First-principles data

crystal  space group  theory  remark  energy of mixing from CdSnO3 and CdHfO3 in the Pnma structure [meV/atom]
Cd4Hf3O12Sn  P-1, triclinic  HSE  doubtful: it includes the strain energy of another functional's geometry  -2.737